First-principles data

formula & space group & theory & mean interband ε2 from 800 to 2500 nm \\
\hline
Sn₃As₄ & C2/m & r2SCAN+rVV10 & 24 \\
Ti₂RuB₂ & P4/mbm & DFT (r2SCAN) & 36 \\